Calculations on an In dangling bond (backed by two P and one O) with Si in place of the In near the interface of Al2O3 on In-terminated InP(001) (InP side of interface 2 with Al2O3 (lower InP(001) face, cation-terminated), distance 0.3 Å) with HISS (remark: one site in one model; shallow levels aren't counted; the defect moves or rebonds away from this site) yield a lowest-energy charge state with the Fermi level at the InP valence band edge of 2 e and a stable defect charge state at E_F = E_C of InP of 1 e.